At the optB88-vdW//rev-vdW-DF2 level, the CH3CC–H bond-breaking step CH3CCH* → CH3CC* + H* on Al-terminated D023-ZrAl3(110) (remark: the same calculation in rev-vdW-DF2 missed its lab check) shows an activation barrier from the adsorbed reactant of 1.72 eV and an energy of the transition state relative to the gas-phase reactant of -0.61 eV.